Computed values

Task: estimate the DFT (r2SCAN) result for a Ga atom (neighbours O at 1.88, 1.90 and 1.90 Å; H at 1.53 Å; nearest metal Ga at 3.20 Å; 1.53 Å from the defect) at an O vacancy holding one H (charge -1; as H on metal; the missing O was bonded to 1 In, 1 Ga and 1 Zn; nearest metals In at 1.9 Å, Ga at 2.1 Å, Zn at 2.1 Å, Ga at 2.8 Å and Ga at 3.2 Å) in InGaZnO4 in the amorphous phase (remark: not checked against measurements; a learned potential made the glass; it may ionize in a larger cell; metals trap two of the electrons, and in HSE06 such forms are almost never as stable as charge +1; without the cell's charged background, about 0.2 eV higher per unit of positive charge; with the core hole its sign may differ).
Answer: initial-state Ga 1s binding-energy shift (relative to its element's mean in the defect-free film) 0.36 eV and initial-state Ga 1s binding-energy shift (relative to the same atom without the defect) -0.07 eV

Task: estimate the DFT (r2SCAN) result for a Ga atom (bonded to 6 O; to 5 O without the defect; 3.87 Å from the defect) at an O vacancy holding one H (charge +1; as H on metal; the missing O was bonded to 3 Ga; nearest metals Ga at 1.7 Å, Ga at 2.0 Å, Ga at 2.0 Å, Ga at 2.9 Å and Ga at 3.1 Å) in Ga2O3 in the amorphous phase (remark: not checked against measurements; a learned potential made the glass; without the cell's charged background, about 0.2 eV higher per unit of positive charge; with the core hole its sign may differ).
Answer: initial-state Ga 1s binding-energy shift (relative to its element's mean in the defect-free film) -0.05 eV and initial-state Ga 1s binding-energy shift (relative to the same atom without the defect) 0.15 eV